Calculated properties

Cd3AuPd4 in Pmmm, no. 47 by r2SCAN => ΔE_f -0.41 eV per atom